Computed values

AlN, substitutional Ti on the Al site next to substitutional Ga on the Al site (Ti_Al–Ga_Al), charge 0, spin 1/2, about C1 symmetry | hybrid DFT (HSE06) | net spin on all the Al atoms: 0.04 electrons | net spin on all the Ga atoms: 0.01 electrons | net spin on all the N atoms: 0.08 electrons | net spin on all the Ti atoms: 0.87 electrons
alpha-Al2O3 (R-3c), Ca on Al's site next to Zn on Al's site, charge -1, spin 1/2, about C1 symmetry | r²SCAN on HSE06 geometries | net spin on all the Al atoms: -0.01 electrons | net spin on all the Ca atoms: 0.01 electrons | net spin on all the O atoms: 0.97 electrons | net spin on all the Zn atoms: 0.03 electrons
HfZrO4 (Pc, No. 7), substitutional La on the Zr site next to substitutional Al on the Zr site (La_Zr–Al_Zr), polar orthorhombic phase, Hf and Zr in alternate (001) planes, charge -1, spin 1/2, about C1 symmetry | PBEsol on HSE06 geometries (remark: this charge is never the stable one) | net spin on all the Al atoms: 0.00 electrons | net spin on all the Hf atoms: 0.00 electrons | net spin on all the La atoms: 0.02 electrons | net spin on all the O atoms: 0.99 electrons | net spin on all the Zr atoms: -0.01 electrons